LAK gives Al4In4S5Se3 (#6) (remark: doubtful: it includes the strain energy of another functional's geometry) an excess enthalpy over a mechanical mixture of Pnma InAlS2 and Pnma InAlSe2 of 11.46 meV per atom. HSE12 gives AlInSSe (#62) (remark: doubtful: it includes the strain energy of another functional's geometry) an excess enthalpy over a mechanical mixture of Pnma InAlS2 and Pnma InAlSe2 of -15.88 meV per atom.